Q: What does rev-vdW-DF2 give for RuO4 (P-43n)?
A: The m_h* (harmonic average over directions) is 3.858 m₀.

Q: What does PBE+U give for Tl2MnGe2O6 (Fdd2)?
A: The formation energy per atom is -1.79 eV/atom.

Task: estimate the LDA result for Hf2ZrNbO8 (Pmm2).
Answer: longest Hf–neighbour distance in the first coordination sphere 2.312 Å

Task: estimate the GGA-PBE result for IrPdSi2 (Pmn2_1) (under biaxial strain of -3% in the (001) plane).
Answer: volume per atom 14.3 Å³/atom

Task: estimate the GGA-PBEsol result for Zn3S2Se (P3m1) (under biaxial strain of +2.4% in the (0001) plane).
Answer: calculated E_g^dir 1.356 eV

Q: What does r2SCAN+SOC give for ordered BaSn0.5Ge0.5F4 (P4mm) (remark: doubtful: it includes the strain energy of another functional's geometry)?
A: The formation energy per atom is -3.27 eV/atom.

Task: estimate the GGA-PBE result for LaSbTi2O6 (R3).
Answer: calculated density 5.802 g/cm^3, average nearest-neighbor distance 2.071 Å, cell parameter a 5.683 Å, lattice parameter c 13.89 Å and average of the 6 shortest interatomic distances from the Ti site 2.055 Å

Task: estimate the GGA-PBEsol result for ordered Hf0.2Zr0.8O2 (I4/m) (under biaxial strain of -0.75% in the (001) plane).
Answer: m_h* (harmonic average over directions) 0.699 m₀, energy relative to the unstrained structure 2.619 meV per atom and mean in-plane stress σ_∥ (positive = tensile) -4.803 GPa

Q: What does MACE-MPA-0 (machine-learned potential) give for KHgAs3O6 (R3)?
A: The elastic stiffness coefficient c44 is 4.70 GPa, the VRH Poisson's ratio is 0.408, the longitudinal sound speed in the polycrystalline material is 2.582 km/s, the transverse elastic wave velocity in the polycrystal is 1.017 km/s and the Θ_D (elastic) is 125.4 K.

Task: estimate the PET-OMat-S (machine-learned potential) result for Co3PtNi3 (R3m).
Answer: volume per atom 11.8 Å³/atom

Q: What does LDA give for Hf2ZrTiN4 (Cm) (+3% biaxial strain in the (001) plane)?
A: The longest Hf–neighbour distance in the first coordination sphere is 2.275 Å and the ε_zz (z normal to the (001) plane) is -1.896 %.

Task: estimate the GGA-PBE result for MgInAlO4 (R3m).
Answer: electron effective mass m* 0.30 m₀

Task: estimate the PET-OMAD-S (machine-learned potential) result for TiGaAl (I4_1md) (uniaxial [001] strain of +3%, laterally clamped).
Answer: energy relative to the unstrained structure 7.627 meV per atom and tension-positive uniaxial stress 5.163 GPa

When AgInS2 (I-42d) is measured, the band gap is 1.9 eV (chalcopyrite, direct, at unspecified low temperature, electroreflectance).
Task: estimate the HSE result for chalcopyrite AgInS2.
Answer: calculated E_g^dir 0.968 eV

Q: What does rSCAN give for LiFeAsO4 (Pnma) (on the lattice of LiFePO4)?
A: The magnetic moment per atom is 0.57 μB/atom.

Q: What does GGA-PBEsol give for LaCd4 (I4/mmm)?
A: The formation energy per atom is -0.26 eV/atom.

Q: What does EAM (force field) give for CoFe3 (P4/mmm) (under biaxial strain of +1.5% in the (001) plane, other dimensions fixed)?
A: The energy relative to the unstrained structure is 6.022 meV per atom and the mean in-plane stress σ_∥ (positive = tensile) is 5.422 GPa.

Task: estimate the GGA-PBE result for Ni2Pd4Ge2Si (Pm).
Answer: calculated energy gap 0.00 eV

Task: estimate the revPBE+D3(BJ) result for ordered Sn0.25Si0.75O2 (C2) (under biaxial strain of -3.6% in the (001) plane).
Answer: electron effective mass m* 0.77 m₀

Q: What does LDA give for CaF2-type NiSi2 (under biaxial strain of +0.75% in the (001) plane)?
A: The density of states within about 0.2 eV of the Fermi energy is 0.300 states/eV per atom, the ⟨v_F⟩ is 6.900 10⁵ m/s, the energy relative to the unstrained structure is 0.624 meV per atom and the mean in-plane stress σ_∥ (positive = tensile) is 0.990 GPa.

Task: estimate the BLYP result for ZrTaN2 (R-3m) (P = 6 GPa).
Answer: volume per atom 11.6 Å³/atom

Task: estimate the r²SCAN result for ordered Mg0.25Cd0.5Zn0.25Se (Imm2).
Answer: electron effective mass m* 0.13 m₀

Q: What does GGA-PBEsol give for CsLuC2O6 (C2/c) (uniaxial strain ε = -1% along [100])?
A: The energy relative to the unstrained structure is 0.229 meV per atom and the tension-positive uniaxial stress is -0.331 GPa.

Q: What does WC give for SrSc2Si2 (P4mm)?
A: The m_h* (harmonic average over directions) is 0.788 m₀.